Computed values

formula  symmetry  theory  computed band gap Eg [eV]
SrPtF  R-3m  B1WC  0.61
monoclinic NaLiZnSe₂  Cm  evGW0@r²SCAN  3.02